Ca₄Bi₂O (001) (I4/mmm)/AuBr (001) (P4₂/ncm) junction by r2SCAN+rVV10 with HSE06 band edges → ΔEv (Ca₄Bi₂O relative to AuBr) 2.07 eV, ΔEc (Ca₄Bi₂O relative to AuBr) 0.490 eV
P21/c ZrO2(111) on P-421m AgYTe2(100) by r2SCAN+rVV10 with HSE06 band edges → ΔEv (ZrO₂ relative to AgYTe₂) -3.40 eV, ΔEc (ZrO₂ relative to AgYTe₂) 0.365 eV
Fd-3m ZnAl2O4(111) on Cmcm Ta3N5(110) by r2SCAN+rVV10 with HSE06 band edges → ΔEv (ZnAl₂O₄ relative to Ta₃N₅) -1.42 eV, ΔEc (ZnAl₂O₄ relative to Ta₃N₅) 2.38 eV
SrP (101̄0) (P6̄2m)/CaS (100) (Fm3̄m) junction by r2SCAN+rVV10 with HSE06 band edges → ΔEv (SrP relative to CaS) 2.05 eV, ΔEc (SrP relative to CaS) -0.210 eV
P-3m1 TiS2(0001) on P-3m1 La2O2Se(0001) by r2SCAN+rVV10 with HSE06 band edges → ΔEv (TiS₂ relative to La₂O₂Se) -0.300 eV, ΔEc (TiS₂ relative to La₂O₂Se) -2.95 eV
CdTe (110) (F4̄3m)/CaCrO₄ (100) (I4₁/amd) junction by r2SCAN+rVV10 with HSE06 band edges → ΔEv (CdTe relative to CaCrO₄) 3.18 eV, ΔEc (CdTe relative to CaCrO₄) 0.916 eV
WO₃ (001) (P4/nmm)/SrWO₄ (001) (I4₁/a) junction by r2SCAN+rVV10 with HSE06 band edges → ΔEv (WO₃ relative to SrWO₄) 0.275 eV, ΔEc (WO₃ relative to SrWO₄) -4.01 eV
I-42d AgInSe2(110) on Pn-3m Cu2O(110) by r2SCAN+rVV10 with HSE06 band edges → ΔEv (AgInSe₂ relative to Cu₂O) -0.0915 eV, ΔEc (AgInSe₂ relative to Cu₂O) -1.16 eV